First-principles data

Formula & System & Theory & Remark & Oxygen-17 quadrupolar coupling C_Q [MHz] \\
\hline
low-density amorphous InGaZnO$_{4}$ (4.75 g/cm³) & O atom (bonded to 1 In and 2 Ga; 3.36 Å from the defect) at an O vacancy (charge +2; the missing O was bonded to 2 In and 1 Ga; nearest metals Ga at 1.7 Å, In at 2.5 Å, In at 2.7 Å, Zn at 3.1 Å and In at 3.4 Å) & LAK on r²SCAN geometries & such values missed their lab check; a learned potential made the glass & 4.70 \\